[PBEsol+DMFT] LiFeHfTiO₆ (space group R3): largest lasting moment of a d shell in the paramagnet = 4.679 μB, largest instantaneous moment of a d shell = 4.711 μB